Au8Ni4Ba (#139), neutral Ni_i, 26-site supercell, all Δμ = 0 relative to the elemental phases; HSE (remark: doubtful: it includes the strain energy of another functional's geometry); defect formation enthalpy ΔH_f: 2.42 eV
Zr5S8 (#166), neutral V_S (3-fold site), supercell size: 26 atoms, chemical potential limit: Zr-rich; r²SCAN; defect formation enthalpy ΔH_f: 1.13 eV
RuPtO4 (P21/c), neutral B interstitial, 24-atom cell, from the pure elements; OFR2 (remark: doubtful: it includes the strain energy of another functional's geometry); defect formation enthalpy ΔH_f: -0.61 eV
RhY6Te2 (#157), neutral Y_Te, 27-site supercell, all Δμ = 0 relative to the elemental phases; PET-MAD-S 1.6 (machine-learned potential); defect formation enthalpy ΔH_f: 3.99 eV
ZrSc2S3 (#194), neutral S_i, 36-site supercell, all Δμ = 0 relative to the elemental phases; GGA-PBEsol; defect formation enthalpy ΔH_f: 2.00 eV
Mo2S2SeTe (R3m), neutral Mo-on-S antisite (site 2 of 2), 24-atom cell, from the pure elements; LDA (remark: doubtful: it includes the strain energy of another functional's geometry); defect formation enthalpy ΔH_f: 5.42 eV
CuAg2BaF8 (#82), neutral V_Ag (4-fold site), 24-site supercell, all Δμ = 0 relative to the elemental phases; HSE (remark: doubtful: it includes the strain energy of another functional's geometry); defect formation enthalpy ΔH_f: 5.02 eV
Rh8Cr (#139), neutral V_Rh (next to 2 Cr and 10 Rh), supercell size: 27 atoms, chemical potential limit: Rh-rich; r²SCAN (remark: doubtful: the cells may differ in a second way, such as a distortion that only some of them made, so their differences needn't come from the stated change); defect formation enthalpy ΔH_f: 2.36 eV
Cd8STe7 (#38), neutral S_Te (site 2 of 4), 32-site supercell, all Δμ = 0 relative to the elemental phases; HSE (remark: doubtful: it includes the strain energy of another functional's geometry); defect formation enthalpy ΔH_f: 0.02 eV
In7As5Sb2 (#71), neutral V_As (site 1 of 3), 28-site supercell, all Δμ = 0 relative to the elemental phases; MACE-MPA-0 (machine-learned potential); defect formation enthalpy ΔH_f: 0.06 eV
Ni2Co7 (#162), neutral V_Ni, supercell size: 27 atoms, chemical potential limit: Ni-rich; HSE (remark: doubtful: it includes the strain energy of another functional's geometry); defect formation enthalpy ΔH_f: 1.07 eV
Pb6Sn2Se3Te5 (Amm2), neutral Se-on-Pb antisite (next to 5 Se and 1 Te), 32-atom cell, from the pure elements; optB88-vdW (remark: doubtful: it includes the strain energy of another functional's geometry); defect formation enthalpy ΔH_f: 2.52 eV
Zr2HfS6 (#164), neutral Zr_Hf, 36-site supercell, all Δμ = 0 relative to the elemental phases; TPSS (remark: doubtful: it includes the strain energy of another functional's geometry); defect formation enthalpy ΔH_f: -0.18 eV
In3AlAsSb3 (P3m1), neutral As-on-Sb antisite (site 1 of 3), 32-atom cell, from the pure elements; r²SCAN; defect formation enthalpy ΔH_f: -0.31 eV
La2Ir4ZnGe3 (P-4m2), neutral N interstitial, 30-atom cell, from the pure elements; r²SCAN+rVV10; defect formation enthalpy ΔH_f: 0.76 eV
Cu5NiPt2 (#55), neutral Cu_Ni, 32-site supercell, all Δμ = 0 relative to the elemental phases; r²SCAN+rVV10; defect formation enthalpy ΔH_f: -0.28 eV
PbC2N2S2 (C2/c), neutral N-on-C antisite, 28-atom cell, from the pure elements; HSE; defect formation enthalpy ΔH_f: 1.37 eV
Ga2In2N3As (#160), neutral V_N (next to 1 Ga and 3 In), 32-site supercell, all Δμ = 0 relative to the elemental phases; PET-MAD-S 1.6 (machine-learned potential); defect formation enthalpy ΔH_f: 1.78 eV
Cd6S5Se (#8), neutral V_Cd (site 3 of 6), 36-site supercell, all Δμ = 0 relative to the elemental phases; SevenNet-l3i5 (machine-learned potential); defect formation enthalpy ΔH_f: 2.88 eV
BiAgBa (#187), neutral V_Bi, 24-site supercell, all Δμ = 0 relative to the elemental phases; HSE (remark: doubtful: it includes the strain energy of another functional's geometry); defect formation enthalpy ΔH_f: 2.84 eV
Cu3Pd7 (#12), neutral V_Cu (next to 2 Cu and 10 Pd), supercell size: 30 atoms, chemical potential limit: Pd-rich; r²SCAN; defect formation enthalpy ΔH_f: 1.18 eV
AlIn4N5 (#8), neutral V_N (site 4 of 5), 30-site supercell, all Δμ = 0 relative to the elemental phases; r²SCAN; defect formation enthalpy ΔH_f: 1.78 eV
Ga7PAs2Sb4 (Imm2), neutral Sb vacancy (site 4 of 4), 28-atom cell, from the pure elements; PBEsol+D3(BJ) (remark: doubtful: it includes the strain energy of another functional's geometry); defect formation enthalpy ΔH_f: 2.66 eV
BaMnP2O7 (P-1), neutral P-on-Mn antisite, 44-atom cell, from the pure elements; r²SCAN; defect formation enthalpy ΔH_f: 4.56 eV